DFT results

PET-MAD-S 1.6 (machine-learned potential) predicts that AlCuAg2 (P4mm) (remark: doubtful: it relaxed to a cell whose proportions differ from the given one's by over 8%) has a ΔE_f of -0.04 eV per atom.
PBEsol predicts that Au2KAsO4 (I-42m) has a ΔE_f of -0.70 eV per atom.
r2SCAN gives Cs2CeIBr5 (Cm) a ΔE_f of -2.06 eV per atom.
PBEsol+D3 gives Au4K4Se7S (Imm2) (remark: doubtful: it includes the strain energy of another functional's geometry) a ΔE_f of -0.52 eV per atom.
r2SCAN predicts that Mg2Sr3BaS4Br4 (Amm2) has a ΔE_f of -2.21 eV per atom.
PBEsol gives Ba2HgPSb (P21/m) a ΔE_f of -0.87 eV per atom.
r2SCAN predicts that CrIrSc2O8 (Cmmm) has a ΔE_f of -2.32 eV per atom.
MACE-MPA-0 (machine-learned potential) gives Co6PtFe2 (C2/m) a ΔE_f of -0.01 eV per atom.
r2SCAN gives Ni6MgAs2P2 (Amm2) a ΔE_f of -0.44 eV per atom.
r2SCAN+rVV10 gives Ni2Co2TiZr3Ge4 (Pm) a ΔE_f of -0.73 eV per atom.
r2SCAN+D3(BJ) predicts that PtVSe3Te (Pm) has a ΔE_f of -0.56 eV per atom.
WC predicts that Rh3Sn (I4/mmm) (remark: doubtful: it includes the strain energy of another functional's geometry) has a ΔE_f of -0.23 eV per atom.
SevenNet-l3i5 (machine-learned potential) predicts that Ni6Sc2Si (C2/m) has a ΔE_f of -0.56 eV per atom.
PBEsol predicts that Ga3Rh2Ru (P-3m1) has a ΔE_f of -0.62 eV per atom.
MACE-MPA-0 (machine-learned potential) predicts that Ga3Al2P3Sb2 (R3m) has a ΔE_f of -0.30 eV per atom.
HSE06 gives Al5Zn2Sr (Immm) (remark: doubtful: it includes the strain energy of another functional's geometry) a ΔE_f of -0.14 eV per atom.
LDA gives Bi2Ca3NaH (Immm) (remark: doubtful: it includes the strain energy of another functional's geometry) a ΔE_f of -0.85 eV per atom.
HSE06 predicts that InY4SeS2 (I-4m2) has a ΔE_f of -1.72 eV per atom.
r2SCAN predicts that Zn5Hf4Sc (P4/mmm) has a ΔE_f of -0.27 eV per atom.
r2SCAN gives HfK2H6 (P-62m) a ΔE_f of -0.43 eV per atom.
r2SCAN predicts that Zn3Cd2SSe4 (C2) has a ΔE_f of -0.83 eV per atom.
PBEsol gives Hg2Cd2SiGeSe8 (C2) a ΔE_f of -0.37 eV per atom.
r2SCAN gives Rb2MnF5 (P4/mmm) (remark: not the ground state) a ΔE_f of -3.03 eV per atom.
PBEsol+D3 gives CsRbS2 (Imm2) (remark: doubtful: it includes the strain energy of another functional's geometry) a ΔE_f of -1.04 eV per atom.
PBEsol gives ordered PtSe0.5S0.5 (P4_2) a ΔE_f of -0.33 eV per atom.
rMS-RPBEl predicts that ordered Hf0.25Zr0.75O2 (Pm) (remark: doubtful: it includes the strain energy of another functional's geometry) has a ΔE_f of -3.21 eV per atom.
PBEsol gives Rb2NiBi2 (Cmcm) a ΔE_f of -0.21 eV per atom.
PBEsol predicts that Ni3Co (Imm2) has a ΔE_f of 0.02 eV per atom.
r2SCAN gives ZrGe2O6 (P-31m) a ΔE_f of -2.44 eV per atom.
optB88-vdW predicts that Hg3CdS3Se (Amm2) (remark: doubtful: it includes the strain energy of another functional's geometry) has a ΔE_f of -0.44 eV per atom.
LDA predicts that AlNiSc2 (P4/mmm) (remark: doubtful: it includes the strain energy of another functional's geometry) has a ΔE_f of -0.49 eV per atom.
PBEsol gives IrV3Zr2 (P6_3/mmc) a ΔE_f of -0.42 eV per atom.